First-principles data

formula & system & method & remark & isotropic ¹¹B hyperfine coupling a [MHz] & axial ¹¹B hyperfine coupling b (A∥ = a + 2b) [MHz] & quadrupole coupling eQVzz/h of ¹¹B [MHz] & net spin on the atom (in its Voronoi cell) [electrons] \\
\hline
zinc-blende BN & Be substituting for B paired with Mg substituting for B, charge -1, spin 1/2, about Cs symmetry, nucleus: B with 4 N at 1.53 to 1.57 Å, 2.75 Å from the atom with the most spin, mean of 2 alike & PBEsol on HSE06 geometries & - & -4.60 & 0.64 & -0.38 & -0.002 \\
beta-SiC & B substituting for C paired with B substituting for C, 3C polytype, charge +1, spin 1/2, about Cs symmetry, nucleus: B with 4 Si at 1.94 to 2.14 Å, part of the defect and with the most spin, mean of 2 alike & PBEsol on HSE06 geometries & probably depends on the cell's size & 8.00 & 6.19 & 2.58 & 0.087 \\